Within HSE06 ΔSCF on r2SCAN+rVV10 geometries, a surface Si atom (bonded to Si and 2 Ge, and to C of the adsorbate; 2.0 Å below the adsorbate-free surface's top heavy atom) beside reacted AlMe3 (split into C2H6AlCl (with Cl from the slab, on Cl) and CH3 (on Si)) on Cl/Si0.5Ge0.5(100)-(2×1) with two Cl per dimer, one on each atom (0.82 nm⁻² coverage) (remark: its lab check passed, but had no case like this; one random arrangement of the alloy; other products may be lower) is found to have a core-level Si 2p3/2 binding energy (from the vacuum level of the adsorbate-free surface, calibrated to one measured line) of 105.52 eV and a core-level Si 2p3/2 binding-energy shift (relative to the substrate's own line) of 0.08 eV.
Within HSE06 on r2SCAN geometries, an O atom (bonded to 1 In and 2 Ga at 1.82 to 2.03 Å) in a-In–Ga–Zn–O with cation ratio In:Ga:Zn = 1:4:1 (melt-quench model no. 3, without defects) (remark: such values missed their lab check; a learned potential made the glass) is found to have a quadrupole coupling C_Q of ¹⁷O of 5.53 MHz.
Within r2SCAN meta-GGA, Fe in solid solution in Ta4N5 [I4/m] (Δμ_i ≤ 0 and vacancy E_f ≥ 0 as the only bounds on the rich limits, no limits from other compounds) (remark: not checked against measurements; this route is in doubt) is found to have an equilibrium activation energy of diffusion as an interstitial, from its most stable site (Ta-rich) of 5.50 eV and an equilibrium activation energy of diffusion as an interstitial, from its most stable site (N-rich) of 6.29 eV.
an N vacancy near the interface of Si3N4 on GaN(1-100) (5.2 Å into the amorphous Si3N4 from interface 2, at a site bonded to 3 Si) was studied in HSE06 hybrid DFT (remark: one site in one model; a metastable level; its rebonding leaves an atom further out short of a bond; this method missed its lab check), where its vertical level above valence band of GaN (charge +2 to +3) equals 1.32 eV, its relaxation energy after the vertical transition (charge +2 to +3) equals 1.49 eV and its mass-weighted displacement ΔQ between the charge states (+3/+2) equals 2.9 amu^½ Å.
Within r2SCAN molecular dynamics, one impact of a neutral 25 eV Ar atom on monolayer of WSe2 (incident along the normal, on a line that passes 0.51 Å from Se at the top and 1.48 Å from W 1.7 Å below the top, slab at 0 K, depths below the host's highest atom, negative above it) (remark: one trajectory, not a mean) is found to have a distance from the projectile to its nearest atom (at 42.4 fs) of 2.46 Å, a distance from the projectile to its nearest atom (at 54.7 fs) of 2.37 Å, a distance from the projectile to its nearest atom (at 66.8 fs) of 2.67 Å, a distance from the projectile to its nearest atom (at 78.3 fs) of 3.14 Å, a distance from the projectile to its nearest atom (at 89.5 fs) of 3.63 Å and a distance from the projectile to its nearest atom (at 100.7 fs) of 4.13 Å.
Ca/Ta co-doped orthorhombic Pbcn Hf0.5Zr0.5O2 with 3.12% Ca and 6.25% Ta on the cation sites (stress-free, Zr15Hf14Ta2CaO64 SQS supercell, one configuration) was studied in r2SCAN meta-GGA (remark: not checked against measurements), where its energy relative to the polar Pca21 phase equals 40.5 meV per formula unit.
F on O's site next to N on O's site in theta-Al2O3 [C2/m] (charge -1, spin 1/2, on the O site with 3 Al at a mean 1.83 Å and the O site with 4 Al at a mean 1.93 Å, about C1 symmetry, nucleus: Al with 6 O at 1.78 to 2.04 Å, 3.23 Å from the atom with the most spin) was studied in r2SCAN on HSE06 geometries (remark: this charge is never the stable one), where its quadrupole coupling eQVzz/h of ²⁷Al equals -8.32 MHz and its net spin on the atom (in its Voronoi cell) equals 0.015 electrons.
An O atom (bonded to 2 In and 1 Ga; 3.84 Å from the defect) at interstitial H (charge +1; as a hydroxyl; nearest metals Ga at 2.3 Å, In at 2.6 Å, In at 2.6 Å, Ga at 2.7 Å and Ga at 2.7 Å) in a-In-Ga-O (cation ratio In:Ga = 1:2) was studied in HSE06 on r2SCAN geometries (remark: such values missed their lab check; a learned potential made the glass), where its quadrupole coupling C_Q of ¹⁷O equals 4.43 MHz.
A single Zn vacancy at a mixed ⟨c+a⟩ TD in ZnO (zinc oxide) [P6_3mc] (b = 1/3⟨11-23⟩, line direction [0001], slip plane (1-100), lowest-energy core found, one defect every 10.4 Å along the line) was studied in r2SCAN meta-GGA, where its distance of its best site from the core's centre (charge 0) equals 3.4 Å and its excess Voronoi volume of its best site in the clean core (charge 0) equals 5.8 %.
Within r2SCAN+rVV10, the etch step (*Si)2(*SiI)SiI + H2O(g) + H2O(g) → (*Si)2(*SiI)Si(OH) + HI(g) + H2O(g) (H2O replacing I, with a second H2O as the proton's relay) on Si(100)-(2×1):I with one I per dimer atom (1.18 nm² supercell) (remark: includes the strain of a crowded layer; so low a frequency is only rough) is found to have a lower bound on the transition state's imaginary frequency of 50 cm-1.
An O atom (bonded to 2 In and 1 Ga; 3.11 Å from the defect) at an O vacancy holding one H (charge +1; as H on metal; the missing O was bonded to 1 In, 1 Ga and 1 Zn; nearest metals Ga at 1.7 Å, In at 2.3 Å, Zn at 2.4 Å, In at 3.3 Å and Zn at 3.3 Å) in a-In–Ga–Zn–O with cation ratio In:Ga:Zn = 2:1:2 was studied in r2SCAN meta-GGA (remark: such values missed their lab check; a learned potential made the glass), where its quadrupole coupling C_Q of ¹⁷O equals 4.93 MHz and its field-gradient asymmetry η equals 0.19.
Al/P co-doped orthorhombic Pbcn HfO2 with 3.12% Al and 3.12% P on the cation sites (stress-free, Hf30AlPO64 SQS supercell, one configuration) was studied in DFT (PBEsol) (remark: not checked against measurements), where its shortest edge of the pseudocubic cell equals 4.876 Å, its middle edge of the pseudocubic cell equals 5.146 Å and its longest edge of the pseudocubic cell equals 5.647 Å.
Within r2SCAN on HSE06 geometries, Sc on Hf's site next to Si on Hf's site in HfO2 [Pca21] (charge -2, spin 1/2, about C1 symmetry, nucleus: O with 1 Si at 1.69 Å, 1 Sc at 2.13 Å and 1 Hf at 2.17 Å, 1.69 Å from the atom with the most spin) (remark: the electron may be partly the host's own; in a test radical the isotropic part was over 25% off the all-electron value) is found to have an isotropic ¹⁷O hyperfine coupling a of -48.6 MHz and an axial ¹⁷O hyperfine coupling b (A∥ = a + 2b) of -8.44 MHz.
Within r2SCAN+rVV10, the etch step (*N)2(*NH)Ti(NH2) + HF(g) + H2O(g) → (*N)2(*NH)TiF + H2O(g) + NH3(g) (HF replacing NH2, with H2O as the proton's relay; Ti in place of the reacting Si atom) on β-Si3N4(0001) with a mixed termination of 6.0 NH2 nm⁻² and 6.0 NH nm⁻² (1.50 nm² supercell) (remark: not checked against measurements; a proton is already shared or passed in the adsorbed state) is found to have a co-adsorption energy of both molecules before reaction (negative if bound) of -1.84 eV.
Within LAK on r2SCAN geometries, an O atom (bonded to 2 In, 1 Ga and 1 Zn; 2.74 Å from the defect) at an O vacancy holding two H (charge 0; as two H on metals; the missing O was bonded to 3 In and 1 Zn; nearest metals In at 2.1 Å, In at 2.1 Å, Zn at 2.3 Å, In at 2.5 Å and Zn at 2.9 Å) in a-In–Ga–Zn–O with cation ratio In:Ga:Zn = 3:1:1 (remark: such values missed their lab check; a learned potential made the glass) is found to have a quadrupole coupling C_Q of ¹⁷O of -2.19 MHz.
Within a mean-field microkinetic model on optB88-vdW//rev-vdW-DF2 (worse than guessing on published processes), thermal ALD of ruthenium on Ru(0001) with [RuCl2(CO)3]2 as the precursor and Zn(C2H5)2 as the co-reactant (doses: 10 Pa for 2 s then 100 Pa for 10 s, with 5 s purges) (remark: this model missed its lab check; the model has no sink for the precursor's carbon, so any that stays limits growth; unlimited, CVD-like growth from an endless supply of gas, with solid C favoured) is found to have a net Ru growth per cycle (400 °C) of 1.4 atoms/nm².
Within r2SCAN on HSE06 geometries, the Ca_Al-Zn_Al associate in AlN (aluminum nitride) (charge +1, spin 3/2, about Cs symmetry, nucleus: Al with 4 N at 1.85 to 1.95 Å, 1.95 Å from the atom with the most spin, mean of 2 alike) (remark: a state with opposed spins is lower; the ground state is unsure) is found to have a quadrupole coupling eQVzz/h of ²⁷Al of 9.84 MHz and a net spin on the atom (in its Voronoi cell) of -0.003 electrons.
Within rev-vdW-DF2, outward diffusion of F at the Ni-terminated δ-Ni2Si(100) surface (axes b < a < c, the most weakly bound atom of an adsorbed layer of 9.6 F atoms/nm² (5 per cell), with the others left on the surface, from its most stable site up to 2.15 Å deep to that on the surface) (remark: not checked against measurements; the layer reconstructs the surface, and other reconstructions may be lower; a whole plane shifted sideways, so it may depend on the slab's size; the saddle leads to a state with another adatom moved) is found to have an overall barrier (without zero-point energy) of 0.19 eV, a zero-point correction to the barrier of -0.02 eV and a rate prefactor (300 °C) of 4.4e+12 s⁻¹.
NiSi2 by thermal atomic layer deposition, Ni(EtCp)2, Si3H8 (AB sequence), on Si-terminated NiSi2(111) (doses: 10 Pa for 2 s then 100 Pa for 10 s, with 5 s purges) was studied in a mean-field microkinetic model on RPBE//rev-vdW-DF2 (worse than guessing on published processes) (remark: this model missed its lab check; growth from the precursor alone may be false; the model has no sink for the precursor's carbon, so any that stays limits growth; saturation is unsure, as dense layers rebuild the surface; no growth of NiSi2; that may be false, as this functional puts deposition too far uphill), where its net Ni growth per cycle (100 °C) equals 0.00 atoms/nm², its net Si growth per cycle (100 °C) equals 0.00 atoms/nm², its net Ni growth per cycle (200 °C) equals 0.00 atoms/nm², its net Si growth per cycle (200 °C) equals 0.00 atoms/nm², its net Ni growth per cycle (300 °C) equals 0.00 atoms/nm² and its net Si growth per cycle (300 °C) equals 0.00 atoms/nm².
ZrCl4 on the α-cristobalite SiO2(101) facet with 4.9 Si–H bonds per nm² (molecular adsorption, coverage 0.61 nm⁻²) was studied in r2SCAN+rVV10, where its shortest bond from adsorbate Zr to surface O equals 2.73 Å and its largest change in Zr-Cl bond length on adsorption equals 0.041 Å.
Within harmonic transition-state theory on RPBE//rev-vdW-DF2, the elementary step TiBr4(ads) + Al(ads) → TiBr3(ads) + AlBr(ads) on Al-terminated Al3Ti(110) at a precoverage of 17.1 Al nm⁻² (1.4 nm² surface supercell) (remark: the surface itself rearranges; the layer rearranges into a higher form than its reference, and a lower one may exist; the path may rise further; only an estimate, as no saddle converged; may be too fast, as any rise to the separated fragments isn't counted) is found to have a log10 of the forward rate constant in s⁻¹ (200 °C, per site at unit coverages) of 13.0, a log10 of the forward rate constant in s⁻¹ (300 °C, per site at unit coverages) of 13.1 and a log10 of the forward rate constant in s⁻¹ (400 °C, per site at unit coverages) of 13.1.
Within HISS, the B_C-Mg_Si associate in 4H-silicon carbide (on a hexagonal Si lattice site and a quasi-cubic C lattice site, total spin moment 1 μB in the 0 charge state and 0 μB in the -1 charge state) (remark: one charge is never the lowest (negative U); such values missed their lab check) is found to have an emission width at 0 K (electron capture at charge 0) of 0.45 eV.
Within r2SCAN+rVV10 + harmonic transition-state theory on rescaled r2SCAN geometries and vibrations, diffusion of interstitial I in TiSi2 (titanium disilicide) [Cmcm] (I on the Si site with that atom kicked out in the ground state, along the fastest diffusion direction, [001], at 1 bar I2, assuming a dilute solution and no compound formation) (remark: not checked against measurements; the lowest interstitial has a host atom off its site, which may take a high barrier to reach; the small cell strains the interstitial, raising its energy; the small cell strains the saddle, raising its energy; a lower path may have been missed; reaching this path from the most stable site may cost more) is found to have a log10 of the permeability in atoms/(m s) (100 °C) of -131.4, a log10 of the permeability in atoms/(m s) (400 °C) of -65.3 and a log10 of the permeability in atoms/(m s) (800 °C) of -34.6.
Within r2SCAN meta-GGA, an O atom (bonded to 2 In and 2 Zn at 1.94 to 2.19 Å) in a-In-Zn-O (cation ratio In:Zn = 2:1) (melt-quench model no. 3, without defects) (remark: such values missed their lab check; a learned potential made the glass) is found to have a quadrupole coupling C_Q of ¹⁷O of 1.45 MHz and a field-gradient asymmetry η of 0.57.
Within r2SCAN + Boltzmann transport with a constant relaxation time, LuPdGe [Imm2] (crystal structure from r2SCAN, cell edges a, c, b in order of increasing length) (remark: this method missed its lab check on Hall coefficients for a constant mean free path; so anisotropic that a polycrystal's value can lie far from the mean) is found to have an ordinary weak-field Hall coefficient at 295 K (negative if electron-like) (field along a) of 4.95 ×10⁻¹⁰ m³/C, an ordinary weak-field Hall coefficient at 295 K (negative if electron-like) (field along b) of 13.8 ×10⁻¹⁰ m³/C, an ordinary weak-field Hall coefficient at 295 K (negative if electron-like) (field along c) of 8.11 ×10⁻¹⁰ m³/C and an ordinary weak-field Hall coefficient at 295 K (negative if electron-like) (averaged over directions) of 8.95 ×10⁻¹⁰ m³/C.
Within rev-vdW-DF2, the N in-diffusion saddle point for the mixed Ni–Si termination of NiSi(010) (axes b < a < c, the most weakly bound atom of an adsorbed layer of 10.4 N atoms/nm² (6 per cell), with the others left on the surface, between its most stable site on the surface and that up to 2.15 Å deep) (remark: the saddle leads to a state with a displaced host atom) is found to have a largest displacement of a host atom (in the cell, from all its N atoms together) of 1.83 Å and a strain energy of the host lattice (in the cell, from all its N atoms together) of 5.16 eV.
layered hexagonal phase of AlN containing magnesium at 16.7% and titanium at 16.7% of the cation sites, constrained to stay flat (epitaxially strained to the (0001) plane of the wurtzite phase at -2% biaxial strain, single Al32Mg8Ti8N48 SQS) was studied in r2SCAN+rVV10, where its effective coordination number of N equals 3.4 and its mean bond length of N equals 1.824 Å.
An O vacancy (charge +2; 2.6 Å into the amorphous SiO2 from the SiO2/HfO2 interface nearest the channel's lower face; nearest its centre are Hf at 2.3 Å, O at 2.6 Å and O at 2.6 Å) in a stack of HfO2/SiO2 on a (001)-oriented silicon substrate was studied in PBEsol on HSE06 geometries (remark: atoms' shifts narrowly missed their lab check; one small model of the interface; includes a wider rearrangement of the stack; atoms move off their sites), where its initial-state Hf 4f binding-energy shift caused by the defect (one atom 2.3 Å from the defect's centre) equals 0.74 eV, its initial-state O 1s binding-energy shift caused by the defect (one atom 2.6 Å from the defect's centre, the lower in value of 2 sorts there) equals 0.52 eV, its initial-state O 1s binding-energy shift caused by the defect (one atom 2.6 Å from the defect's centre, the higher in value of 2 sorts there) equals 0.80 eV, its initial-state O 1s binding-energy shift caused by the defect (one atom 2.7 Å from the defect's centre, the lower in value of 2 sorts there) equals 0.35 eV, its initial-state O 1s binding-energy shift caused by the defect (one atom 2.7 Å from the defect's centre, the higher in value of 2 sorts there) equals 0.89 eV and its initial-state O 1s binding-energy shift caused by the defect (one atom 3.0 Å from the defect's centre) equals 0.56 eV.
a single Sn adatom on bare GaN(10-10) was studied in transition-state theory on rev-vdW-DF2 with r2SCAN+rVV10's prefactor (remark: the same calculation in r2SCAN+rVV10 missed its lab check on barriers; assumes that the spin changes freely along the path), where its rate per path of hopping in the second easiest direction (25 °C) equals 8.5e-13 s⁻¹, its rate per path of hopping in the second easiest direction (100 °C) equals 7.2e-08 s⁻¹, its rate per path of hopping in the second easiest direction (250 °C) equals 0.030 s⁻¹ and its rate per path of hopping in the second easiest direction (400 °C) equals 39 s⁻¹.
The band of the symmetric N-C stretch of CH3 bonded to N (one mode per cell) at the reacting site after the step SiMe3(NMe2) → SiMe3* + NMe2* on bare (010) surface of β-Ga2O3 (1.4 nm² supercell) was studied in DFT (PBEsol) (remark: not checked against measurements; the product may have lower forms), where its infrared intensity (per cell, field normal to the surface) equals 27 km/mol.
Within RPBE//rev-vdW-DF2, the reaction Rh(C2H4)2(acac)* + O* → Rh(C2H4)2* + CH3C(O)2CHC(CH3)O* on Rh(100) (acac: acetylacetonate) (remark: only an estimate, as no saddle converged) is found to have an activation barrier from the separately adsorbed reactants of 1.48 eV.
Cl_S(inner) in freestanding 1L TiS3 was studied in HSE06 hybrid DFT (remark: such sites, shapes and spins missed their lab check), where its net spin moment (charge +1) equals 0.0 μB, its distance from the Cl atom to its nearest neighbour, Ti (charge +1) equals 2.51 Å, its Bader charge of the Cl atom (charge +1) equals -0.68 e, its net spin moment (charge 0) equals 1 μB, its distance from the Cl atom to its nearest neighbour, Ti (charge 0) equals 2.50 Å and its Bader charge of the Cl atom (charge 0) equals -0.69 e.